PET-MAD, harmonic, on a structure that the potential relaxed and DFT didn't run on rock-salt barium selenide (space group Fm-3m) finished: ω_TO(Γ) = 109 cm⁻¹ [experiment: zone-centre TO phonon = 100 cm⁻¹]